## FeCoB2 [Pmn21]
PBE results
lattice constant a: 2.993 Å
lattice constant b: 5.342 Å
lattice constant c: 3.965 Å
density: 7.147 g/cm³
mean distance to the nearest neighbour: 1.963 Å
shortest distance between two atoms: 1.810 Å

## SiO<sub>2</sub> [No. 141]
PBEsol results
lattice constant a: 3.501 Å
lattice constant c: 8.471 Å
density: 3.844 g/cm³
mean distance to the nearest neighbour: 1.766 Å
shortest distance between two atoms: 1.766 Å
measured: SiO2 (amorphous, fused quartz fiber): density 2.2 g/cm³

## Ge3N4, (0001) film, about 8 Å thick
PBE results
lattice constant a: 8.157 Å
mean distance to the nearest neighbour: 1.813 Å
height between the outermost atoms: 6.862 Å

## tetragonal perovskite CsAgF<sub>3</sub>, Cl-on-F substitution (ClF) (6-fold site), 16.7% Cl
PBE results
lattice constant a: 6.853 Å
lattice constant c: 9.159 Å
mean distance from the doped site to its 2 nearest neighbours: 2.407 Å
change in volume per atom: 14.54 %